Simulation summary

rhombohedral LaFeO3 (+2% uniaxial deformation along [11-20]) was studied in SevenNet-0 (machine-learned potential), where its uniaxial stress, positive in tension equals 4.980 GPa.